Crystal  Space group  System  Theory  Result
Tm2Ru  I4/mcm  -  r2SCAN meta-GGA  r2SCAN square-wire resistivity ρ (w = 8 nm, T = 300 K, any SOC correction included) 47.0 micro-ohm cm; Drude relaxation time at 300 K (r2SCAN, with any spin-orbit correction) 12.7 fs; phonon contribution to the resistivity at 77 K from Ziman's formula with the r2SCAN functional and any spin-orbit coupling (SOC) correction 6.67 micro-ohm cm; ħω_p (r²SCAN) 3.49 eV; phonon-limited TCR at 300 K (r2SCAN, including any SOC correction) 0.343 % per K; ratio of worst-direction to best-direction resistivity in r2SCAN, after any SOC correction 1.31
SrAl4O7  No. 15  temperature: 300, mass of: Sr, mass: 20.0  Boltzmann equation in r2SCAN, with Sr's mass set to 20  average lattice thermal conductivity at 300 K (BTE, r2SCAN) with the atomic mass of one element changed 11.66 W/m·K; lattice thermal conductivity along the most conductive direction at 300 K (BTE, r2SCAN, atomic mass of one element changed) 15.29 W/m·K; minimum over directions of the lattice thermal conductivity κ_l at 300 K from r2SCAN Boltzmann transport with mass substitution on one element 9.72 W/m·K; κ_L,max/κ_L,min at 300 K (r²SCAN, BTE, mass of one element modified) 1.57; isotopically pure average lattice thermal conductivity at 300 K (r2SCAN, BTE, one element's mass changed) 11.68 W/m·K; average phonon linewidth-to-frequency ratio at 300 K from the r2SCAN Boltzmann transport equation with the mass of one element modified 1.00 %